Calculated properties

r2SCAN meta-GGA predicts that Hf2Ru3Sb2 (space group R3m) has a highest infrared-active longitudinal optical mode frequency of 260 cm-1.